formula; space group; system; measured; method; remark; result
V4Rh4Co; I4/mmm, #139; (0 0 1) surface, d_slab = 3.6 Å; -; HISS; -; density of states N(E) averaged over approximately E_F ± 0.2 eV 0.434 states/eV per atom
zinc metasilicate (ZnSiO3); Ibam, #72; Ga_Si, on 1 of 8 sublattice sites; -; DFT (LDA); -; "total spin moment m_s of the cell 0.998 μ_B; maximum spin magnetic moment on a single atom 0.397 μ_B"
cubic barium disilicide; -; Au_Si, on 1 of 16 sublattice sites; -; r2SCAN+D3(BJ); -; calculated gap between the highest occupied and lowest unoccupied levels 0.000 eV
Sb2SeTe2; P2/m, #10; two-dimensional structure, 1 layer thick; -; HSE12; -; ionization energy 5.46 eV
1T-tantalum disulfide; P-3m1, #164; Pb_Ta, on 1 of 18 sublattice sites; -; rVV10; doubtful: the cells may differ in a second way, such as a distortion that only some of them made, so their differences needn't come from the stated change; density of states N(E) averaged over approximately E_F ± 0.4 eV 0.443 states/eV per atom
TiSn2S6; P-31m, #162; -; -; DFT (LDA); -; heat of formation -0.75 eV/atom
TaFeTe2; P3m1, #156; -; -; TASK; -; total magnetic moment per atom 0.25 μB/atom
Ti4TaAl2C3; R3m; B substituting for C (site 3 of 3), 1 in 12; -; PET-MAD-S 1.6 (machine-learned potential); -; substitutional energy 1.67 eV
Ba2Pt5Au5; Pmmm; Ca substituting for Ba (next to 6 Au and 12 Pt), 1 in 4; -; r2SCAN+SOC; doubtful: it includes the strain energy of another functional's geometry; substitutional energy 0.18 eV
Cd7ZnS7Te; R3m; neutral S vacancy (site 6 of 7), 48-atom cell, from the pure elements; -; DFT-PBEsol; -; defect formation energy 2.75 eV
Nb5Pd2; I4/mmm, #139; neutral Pd_Nb (next to 9 Nb and 5 Pd), supercell of 35 atoms; -; HSEsol; -; density of states N(E) averaged over approximately E_F ± 0.4 eV 0.734 states/eV per atom
Zr2V3Ir; R-3m; Mn substituting for V, 1 in 12; -; TM; doubtful: it includes the strain energy of another functional's geometry; substitutional energy 0.04 eV
HfZrSSe3; Cm, #8; two-dimensional structure, 2 ML; -; r2SCAN+D3(BJ); -; energy of cleavage 0.35 J/m2
CaRu2Ga5; C2/m, #12; -; -; DFT-r2SCAN; -; density of states N(E) averaged over approximately E_F ± 0.4 eV 0.437 states/eV per atom
CaBe2Ge2-type SrPd2Sb2; -; (1 0 0) surface, d_slab = 11.6 Å; -; optB88-vdW; -; density of states N(E) averaged over approximately E_F ± 0.2 eV 0.508 states/eV per atom
chalcopyrite copper gallium diselenide; I-42d, #122; (1 1 0) surface, d_slab = 5.9 Å; CuGaSe2 (I-42d): band gap = 1.66 eV (bulk sample grown by CVD); HSEsol; -; calculated direct gap E_g,dir 1.763 eV
Ir3RhIn4; I4/mmm, #139; -; -; DFT-r2SCAN; -; "lattice parameter a 4.588 Å; lattice parameter c 12.68 Å"
AlBN2; P-4m2, #115; (1 0 0) surface, d_slab = 7.0 Å; -; DFT-PBEsol; -; calculated band gap 2.16 eV
Al5NAs4; Cm, #8; (0 1 0) surface, d_slab = 5.8 Å; -; vdW-DF3-opt2; -; ionization energy 5.45 eV
Cs2CdGeTe4; I-42m, #121; (1 0 0) surface, d_slab = 9.0 Å; -; WC; -; ionization energy 5.11 eV
ordered PtS0.25Se1.75; P3m1, #156; Br_Se (site 1 of 7), on 1 of 21 sublattice sites; -; HSE06+D3(BJ); doubtful: it relaxed to a cell whose proportions differ from the given one's by over 8%; density of states N(E) averaged over approximately E_F ± 0.4 eV 0.216 states/eV per atom
HfNb3WC5; R3m, #160; neutral Va_C (site 4 of 5), supercell of 40 atoms; -; DFT-HSE06; -; density of states N(E) averaged over approximately E_F ± 0.4 eV 0.259 states/eV per atom
KCuTe; P63/mmc, #194; (11-20) surface, d_slab = 4.4 Å; -; DFT-r2SCAN; -; ionization energy 4.06 eV
Rb2SnAs2; Ibam; Te substituting for As, 1 in 12; -; DFT-PBEsol; doubtful: the moment doesn't fit the electron count, so bands are partly filled on this k-mesh; "total spin moment m_s of the cell 0.889 μ_B; maximum spin magnetic moment on a single atom 0.078 μ_B"